Computed values

[HISS] regular Si-Si bond with added F near the SiO2/Si(001) interface (model 3), 1.6 Å into the Si from interface 1 (remark: one site in one model; the passivant doesn't stay bonded at the defect; the defect moves or rebonds away from this site; the same calculation in HSE06 missed its lab check): (+1/0) charge transition level above the Si VBM = 0.29 eV, (0/-1) charge transition level above the Si VBM = 1.40 eV